{"compound": "4H-SiC", "space_group": "P63mc, no. 186", "system": "beryllium on the carbon site, on the quasi-cubic site of C, net spin 0 μB at charge +2 and 1 μB at charge +1, in a metastable form at charge +1", "method": "r2SCAN meta-GGA", "remark": "it has rearranged away from the named sites; one charge is never the lowest (negative U); such barriers missed their lab check, and real ones can be far lower", "classical capture barrier from the configuration-coordinate curves (electron capture at charge +2) [eV]": 1.01, "Marcus capture barrier (electron capture at charge +2) [eV]": 0.62, "classical capture barrier from the configuration-coordinate curves (hole capture at charge +1) [eV]": 0.15, "Marcus capture barrier (hole capture at charge +1) [eV]": 0.14}
{"compound": "single Mg atom on S-deficient freestanding monolayer 1T-ZrS2, with a closest pair of S atoms removed from the top and bottom surfaces", "method": "HSE06+rVV10 on r²SCAN+rVV10 geometries", "remark": "not checked against measurements; the empty opening is metastable", "barrier to pass through the sheet from where it lands [eV]": 1.37}
{"compound": "gas-phase dissociation ZrEt4⁻ → ZrEt3⁻ + C2H5", "method": "ωB97M-V//ωB97X-D3(BJ)", "remark": "not checked against measurements", "dissociation energy at 0 K [eV]": 2.63}
{"compound": "BaZnSi", "space_group": "P63/mmc", "system": "r2SCAN structure", "method": "PBEsol + Boltzmann transport with a constant relaxation time", "remark": "the same calculation in r2SCAN missed its lab check on Hall coefficients for a constant mean free path; the mean Hall coefficient's sign depends on the scattering that is assumed; so anisotropic that a polycrystal's value can lie far from the mean", "ordinary weak-field Hall coefficient at 295 K (negative if electron-like) (field along a) [×10⁻¹⁰ m³/C]": -10.8, "ordinary weak-field Hall coefficient at 295 K (negative if electron-like) (field along c) [×10⁻¹⁰ m³/C]": 33.8, "ordinary weak-field Hall coefficient at 295 K (negative if electron-like) (averaged over directions) [×10⁻¹⁰ m³/C]": 4.09}
{"compound": "In-Ga-Zn oxide (amorphous, 1:1:2 metal atomic ratio)", "system": "O atom (bonded to 1 Ga and 2 Zn at 1.86 to 2.06 Å), defect-free, quenched sample 3", "method": "HSE06 on r²SCAN geometries", "remark": "such values missed their lab check; a learned potential made the glass", "quadrupole coupling C_Q of ¹⁷O [MHz]": 3.86}
{"compound": "beta-Si3N4", "system": "complex formed by interstitial oxygen and interstitial hydrogen, net spin 1 μB at charge 0 and 0 μB at charge -1, in a metastable form at charge 0", "method": "HSE06 hybrid DFT", "remark": "one charge is never the lowest (negative U); from an extrapolated curve; such barriers missed their lab check, and real ones can be far lower", "Marcus capture barrier (electron capture at charge 0) [eV]": 1.97, "classical capture barrier from the configuration-coordinate curves (hole capture at charge -1) [eV]": 0.01, "Marcus capture barrier (hole capture at charge -1) [eV]": 0.01}
{"compound": "monoclinic P21/c HfO2 with 3.12% Sn substitution on the cation sublattice and 3.12% uncompensated vacancies on the O sublattice", "system": "stress-free, one quasi-random Hf31SnO62 cell", "method": "DFT-LDA", "remark": "not checked against measurements", "mean static permittivity (at fixed strain)": 17.8, "mean optical permittivity": 5.24, "lowest principal static permittivity (at fixed strain)": 14.8, "middle principal static permittivity (at fixed strain)": 18.6, "highest principal static permittivity (at fixed strain)": 20.0}
{"compound": "N_O defect in amorphous Ga2O3", "system": "at an O site originally bonded to Ga at 1.90 Å, Ga at 1.90 Å, Ga at 1.98 Å, Fermi level at the conduction band minimum, against ½N2 and ½O2", "method": "r2SCAN meta-GGA", "remark": "a learned potential made the glass; not checked against measurements, and a related check on crystals missed; a single hole may be bound too weakly; one site in one model", "formation energy (charge 0) [eV]": 4.51}
{"compound": "alpha-quartz SiO2", "space_group": "P3221, no. 154", "system": "complex formed by the oxygen self-interstitial and carbon on the silicon site, charge +1, spin 1/2, about C1 symmetry, nucleus: O with 1 O at 1.33 Å and 1 Si at 1.71 Å, 1.33 Å from the atom with the most spin", "method": "PBEsol on HSE06 geometries", "isotropic ¹⁷O hyperfine coupling a [MHz]": -11.2, "axial ¹⁷O hyperfine coupling b (A∥ = a + 2b) [MHz]": -51.8, "quadrupole coupling eQVzz/h of ¹⁷O [MHz]": -11.6, "net spin on the atom (in its Voronoi cell) [electrons]": 0.293}
{"compound": "In-Ga-Zn oxide (amorphous, 3:2:1 metal atomic ratio)", "system": "Zn atom (bonded to 4 O; 3.84 Å from the defect) at an O vacancy holding one H (charge -1; as H on metal; the missing O was bonded to 2 In and 2 Ga; nearest metals Ga at 2.0 Å, In at 2.1 Å, In at 2.2 Å, Ga at 2.2 Å and In at 3.5 Å)", "method": "LAK on r²SCAN geometries", "remark": "such values missed their lab check; a learned potential made the glass; metals trap two of the electrons, and in HSE06 such forms are almost never as stable as charge +1", "quadrupole coupling C_Q of ⁶⁷Zn [MHz]": 23.1}
{"compound": "bare Si(100), with buckled dimers (p(2×2))", "system": "surface Si atom (bonded to 3 Si, and to Ti of the adsorbate; 0.3 Å below the adsorbate-free surface's top heavy atom; one of 2 alike) beside reacted TiI4 (split into I3Ti (on Si) and I (on Si)), coverage 0.85 per nm²", "method": "r²SCAN ΔSCF on r²SCAN+rVV10 geometries", "remark": "its lab check passed, but had no case like this; other products may be lower", "core-level Si 2p3/2 binding energy (from the vacuum level of the adsorbate-free surface, calibrated to one measured line) [eV]": 103.95, "core-level Si 2p3/2 binding-energy shift (relative to the substrate's own line) [eV]": -0.29, "initial-state part of the Si 2p3/2 shift (relative to the substrate's own line) [eV]": -0.18, "final-state (screening) part of the Si 2p3/2 shift (relative to the substrate's own line) [eV]": -0.11}
{"compound": "amorphous InGaZnO4 (cooled at 270 K/ps)", "system": "In atom (bonded to 6 O; 3.55 Å from the defect) at an O vacancy holding one H (charge -1; as H on metal; the missing O was bonded to 2 In, 1 Ga and 1 Zn; nearest metals Ga at 1.8 Å, Zn at 1.9 Å, In at 2.3 Å, In at 3.5 Å and In at 3.6 Å)", "method": "HSE06 on r²SCAN geometries", "remark": "such values missed their lab check, which had only other elements; a learned potential made the glass; metals trap two of the electrons, and in HSE06 such forms are almost never as stable as charge +1; includes a lasting rearrangement of the glass", "quadrupole coupling C_Q of ¹¹⁵In [MHz]": 119}
{"compound": "zinc-blende BP", "system": "interstitial copper, charge +1, no free-carrier scattering, 1e20 defects/cm³", "method": "HSE06 (partly with r²SCAN force constants) + T-matrix and Boltzmann transport", "remark": "the same calculation in r2SCAN missed its lab check on dopants that give free carriers", "lattice thermal conductivity at 200 K [W/(m K)]": 293, "lattice thermal conductivity at 400 K [W/(m K)]": 153, "lattice thermal conductivity at 600 K [W/(m K)]": 109}
{"compound": "the Σ83 (119)[1-10] symmetric tilt grain boundary in rock-salt MgO", "method": "DFT (PBEsol)", "remark": "not checked against measurements", "work of separation [J/m²]": 0.91}
{"compound": "pre-reactive complex in the gas-phase reaction of HfI4 with Si(NH2)3 to give HfI3 and SiI(NH2)3", "system": "doublet; second reactant: a molecular model of a K centre, which is a threefold Si with an unpaired electron; surface modeled: silicon nitride", "method": "ωB97X-D3(BJ)", "entropy at 298 K and 1 bar relative to the separated reactants [J/(mol K)]": -196.1, "Hf-N distance (additional bond between the two reactants) [Å]": 2.37, "Hf-N Mayer bond order (additional bond between the two reactants)": 0.46, "total Hirshfeld charge on the first reactant's atoms [e]": -0.29, "net spin population on the first reactant's atoms": 0.17}
{"compound": "rupture of the Si–N linkage upon OH⁻ attack on Si(NHSiH3)(NH2)2–NHSiH3 (a molecular model of silicon nitride) in aqueous media", "system": "3 further explicit waters, etchant at 1 mol/L, associative path", "method": "r²SCAN-D4/SMD//B3LYP-D4", "remark": "this method missed its lab check", "Gibbs energy of the reactant complex relative to the separated reactants (25 °C) [kJ/mol]": 24.0, "Gibbs energy of the first transition state relative to the separated reactants (Si-O forms, 25 °C) [kJ/mol]": 55.8, "Gibbs energy of the first intermediate relative to the separated reactants (adduct, 25 °C) [kJ/mol]": 27.8, "Gibbs energy of the second transition state relative to the separated reactants (H transfer, 25 °C) [kJ/mol]": 47.6, "Gibbs energy of the second intermediate relative to the separated reactants (adduct, 25 °C) [kJ/mol]": 47.9, "Gibbs energy of the product complex relative to the separated reactants (25 °C) [kJ/mol]": -18.7}
{"compound": "the aqueous cleavage of the Si-Si bond of SiH(GeH3)2-SiH3 (a cluster model of SiGe) by F⁻", "system": "3 further explicit waters, etchant at 1 mol/L, associative path", "method": "B3LYP-D4/C-PCM", "remark": "this method missed its lab check", "Gibbs energy rise at 25 °C (between the two points that set ωB97M-V's barrier) [kJ/mol]": 134.8}
{"compound": "bare (10-10) surface of wurtzite ZnO", "system": "reaction Zn* + 2 CH3COOH(g) → Zn vacancy holding 2 H + Zn(CH3COO)2(g) at a top Zn atom (originally bonded to 3 O), 1.34 nm² cell", "method": "RPBE//r²SCAN+rVV10", "remark": "r2SCAN+rVV10 missed its lab check on which materials etch", "overall reaction energy per atom removed [eV]": -0.58}
{"compound": "oxygen vacancy near the a-HfO2/a-InGa3Zn2O8 interface", "system": "0.7 Å into the amorphous InGa3Zn2O8 from interface 2, at a site bonded to 1 Ga + 1 Hf + 1 Zn", "method": "r2SCAN meta-GGA", "remark": "one site in one model; shallow levels aren't counted; a lower structure may be missing", "stable charge across the gap of amorphous InGa3Zn2O8 [e]": 2}
{"compound": "AlN", "system": "nitrogen self-interstitial, charge +2, spin 1/2, about C1 symmetry, nucleus: Al with 4 N at 1.86 to 1.90 Å, 4.46 Å from the atom with the most spin", "method": "DD-PBE0 on HSE06 geometries", "remark": "the isotropic part lacks core polarization", "isotropic ²⁷Al hyperfine coupling a [MHz]": 5.43, "axial ²⁷Al hyperfine coupling b (A∥ = a + 2b) [MHz]": 0.88}
{"compound": "oxygen interstitial (O_i) in a-In-Ga-Zn-O with In:Ga:Zn = 2:3:1", "system": "at a site where it rests at charge 0 as a peroxide ion, with O bonded to Ga at 2.06 Å, Ga at 2.24 Å, In at 2.28 Å, and O bonded to In at 2.19 Å, In at 2.45 Å", "method": "r2SCAN meta-GGA", "remark": "a learned potential made the glass; not checked against measurements, and a related check on crystals missed; one site in one model", "transition level above valence band (0/-2) [eV]": 1.11}
{"compound": "bare Co(0001)", "system": "surface Co atom (bonded to H and 9 Co; level with the adsorbate-free surface's top heavy atom; one of 3 alike) beside the adsorbed product of the step aniline → NHPh* + H* (aniline dissociates at a bond to H), coverage 1.19 per nm²", "method": "r²SCAN ΔSCF on r²SCAN+rVV10 geometries", "remark": "its lab check passed, but had no case like this; the product may have lower forms; about the mean of a spin-split line", "core-level Co 2p3/2 binding-energy shift (relative to the substrate's own line) [eV]": -0.06, "initial-state part of the Co 2p3/2 shift (relative to the substrate's own line) [eV]": -0.07, "final-state (screening) part of the Co 2p3/2 shift (relative to the substrate's own line) [eV]": 0.01}
{"compound": "L10 PtZn", "space_group": "P4/mmm, no. 123", "method": "r2SCAN meta-GGA", "remark": "not checked against measurements", "share of the Fermi surface area (open sheets) [%]": 48, "share of the Fermi surface area (closed hole pockets) [%]": 52}
{"compound": "bare Cu(111)", "system": "reaction [C4H6O2]H* + RuO4 → [C4H6O2]ORuO2(OH)* at a full inhibitor layer of butanoic acid (bound by nPrCOOH → C4H7O2* + ½ H2; 6.1 per nm²), 1.48 nm² cell", "method": "optB88-vdW//r²SCAN+rVV10", "remark": "not checked against measurements", "reaction energy (from the separated reactants to the adsorbed products) [eV]": -1.32}
{"compound": "V2H", "space_group": "C2/m", "system": "r2SCAN structure, axes b < a < c", "method": "LAK + Boltzmann transport with a constant mean free path", "remark": "not checked against measurements; the lattice has imaginary phonons at 295 K in one or more functionals", "transverse orbital magnetoresistance Δρ/ρ (averaged over three axes, with field times mean free path at 100 T nm) [%]": 0.59, "transverse orbital magnetoresistance Δρ/ρ (averaged over three axes, with field times mean free path at 1000 T nm) [%]": 20, "longitudinal orbital magnetoresistance Δρ/ρ (averaged over three axes, with field times mean free path at 100 T nm) [%]": 0.31, "longitudinal orbital magnetoresistance Δρ/ρ (averaged over three axes, with field times mean free path at 1000 T nm) [%]": 11}
{"compound": "cubic diamond (C)", "system": "substitutional fluorine, charge -2, spin 1/2, about Cs symmetry, nucleus: C with 4 C at 1.48 to 1.56 Å, 1.48 Å from the atom with the most spin, mean of 2 alike", "method": "r²SCAN on HSE06 geometries", "remark": "in a test radical the isotropic part was over 25% off the all-electron value", "isotropic ¹³C hyperfine coupling a [MHz]": -22.1, "axial ¹³C hyperfine coupling b (A∥ = a + 2b) [MHz]": 1.08}
{"compound": "gas-phase ligand exchange WH2Cp2 + AlH3 → WH3Cp + AlH2Cp", "method": "ωB97X-D3(BJ)", "Al-C distance (new bond in the second product) [Å]": 2.23, "Al-C Mayer bond order (new bond in the second product)": 1.88, "Hirshfeld charge on the Al in the second product [e]": 0.40}
{"compound": "gaseous Fe(OH)", "system": "name: hydroxoiron", "method": "ωB97M-V//ωB97X-D3(BJ)", "remark": "a ground state's spin is unsure", "Fe 4s share of the orbital emptied by vertical ionization [%]": 76, "O 2p share of the orbital emptied by vertical ionization [%]": 6, "share of the orbital emptied by vertical ionization that lies outside the free atoms' occupied shells [%]": 13, "root-mean-square radius of the orbital emptied by vertical ionization [Å]": 1.7}
{"compound": "orthorhombic ZrGa2", "space_group": "Cmmm, no. 65", "system": "r2SCAN structure, axes a < c < b", "method": "DFT (PBEsol)", "product ρλ of resistivity and mean free path (constant mean free path, along a) [×10⁻¹⁶ Ω m²]": 14.3, "product ρλ of resistivity and mean free path (constant mean free path, along b) [×10⁻¹⁶ Ω m²]": 17.5, "product ρλ of resistivity and mean free path (constant mean free path, along c) [×10⁻¹⁶ Ω m²]": 26.7, "product ρλ of resistivity and mean free path (constant mean free path, from the conductivity's mean over directions) [×10⁻¹⁶ Ω m²]": 18.2}
{"compound": "orthorhombic SrAu2In2", "space_group": "Pnma, no. 62", "system": "r2SCAN structure, axes b < a < c", "method": "DFT (PBEsol)", "ballistic conductance per area (across the (001) plane) [×10¹⁵ S/m²]": 0.309, "ballistic conductance per area (across the (100) plane) [×10¹⁵ S/m²]": 0.334, "ballistic conductance per area (across the (010) plane) [×10¹⁵ S/m²]": 0.456, "ballistic conductance per area (across the (110) plane) [×10¹⁵ S/m²]": 0.435, "ballistic conductance per area (across the (101) plane) [×10¹⁵ S/m²]": 0.333, "ballistic conductance per area (across the (011) plane) [×10¹⁵ S/m²]": 0.444}
{"compound": "lanthanum-doped Al0.75Sc0.25N, hexagonal BN-like polymorph with planarity enforced, 2.08% cation-site doping", "system": "stress-free, one quasi-random Al35Sc12LaN48 cell", "method": "r2SCAN meta-GGA", "remark": "not checked against measurements", "energy relative to the wurtzite phase [meV per formula unit]": 151.3}
{"compound": "C interstitial at the asymmetric Σ75 (3 -4 0)/(2 -11 10) grain boundary in fcc Rh (misorientation 52.2°)", "system": "site ranked 73 of 141 from the most stable by a learned potential, 0.92 solute atoms per nm²", "method": "RPBE", "remark": "not checked against measurements", "segregation energy from its most stable site in bulk Rh (negative if bound) [eV]": 0.05}